DFT results

| Compound | System | Method | Remark | Result |
|---|---|---|---|---|
| amorphous InGaZnO4 of low density (5.53 g/cm³) | O atom (bonded to 1 Ga and 2 Zn; 2.87 Å from the defect) at an O vacancy holding one H (charge -1; as H on metal; the missing O was bonded to 2 In and 1 Ga; nearest metals Ga at 2.0 Å, In at 2.6 Å, In at 2.9 Å, Ga at 2.9 Å and Zn at 3.3 Å) | r2SCAN meta-GGA | such values missed their lab check; a learned potential made the glass; metals trap two of the electrons, and in HSE06 such forms are almost never as stable as charge +1 | quadrupole coupling C_Q of ¹⁷O 3.75 MHz; field-gradient asymmetry η 0.34 |
| amorphous In-Ga oxide (In:Ga = 3:1) | O atom (bonded to 4 In; 3.65 Å from the defect) at an O vacancy (charge +2; the missing O was bonded to 3 In and 1 Ga; nearest metals Ga at 1.9 Å, In at 2.3 Å, In at 2.5 Å, In at 2.5 Å and In at 3.4 Å) | HSE06 on r2SCAN geometries | such values missed their lab check; a learned potential made the glass; includes a lasting rearrangement of the glass | quadrupole coupling C_Q of ¹⁷O 1.68 MHz |
| non-crystalline In–Ga–Zn oxide with [In]:[Ga]:[Zn] = 4:2:3 | O atom (bonded to 2 In and 1 Zn; 2.53 Å from the defect) at an O vacancy (charge 0; the missing O was bonded to 1 In and 2 Ga; nearest metals Ga at 1.5 Å, In at 1.7 Å, Ga at 2.9 Å, In at 3.0 Å and Zn at 3.2 Å) | LAK on r2SCAN geometries | such values missed their lab check; a learned potential made the glass | quadrupole coupling C_Q of ¹⁷O 5.41 MHz |
| amorphous In-Ga-Zn oxide (In:Ga:Zn = 3:1:2) | O atom (bonded to 3 In and 1 Ga; 2.75 Å from the defect) at an O vacancy holding two H (charge 0; as two H on metals; the missing O was bonded to 2 In, 1 Ga and 1 Zn; nearest metals In at 2.1 Å, In at 2.1 Å, Ga at 2.3 Å, Zn at 2.8 Å and Ga at 3.3 Å) | r2SCAN meta-GGA | such values missed their lab check; a learned potential made the glass; includes a lasting rearrangement of the glass | quadrupole coupling C_Q of ¹⁷O -3.05 MHz; field-gradient asymmetry η 0.32 |